Calculated properties

sulfur impurity at the CSL Σ9 (221)[1-10] symmetric tilt boundary in fcc silver, substitutional at an Ag site 0.6 Å from the GB plane, one solute per 0.76 nm² | r2SCAN (remark: this method missed its lab check) | segregation energy relative to a substitutional site in bulk Ag (negative = favorable segregation) -0.38 eV